Calculations on K₂BeSnS₄ (space group I4̄) with r²SCAN+rVV10 yield an E_form of -1.11 eV atom⁻¹.
Calculations on NbV₂B₄ (space group Immm) with DFT (r2SCAN) yield a modulus of rigidity of 232 GPa, a Young's modulus of elasticity of 549 GPa, a Poisson's ratio σ of 0.19, a density ρ of 6.19 g/cm3, a modulus of hydrostatic compression of 290 GPa and a universal elastic anisotropy index of 0.10.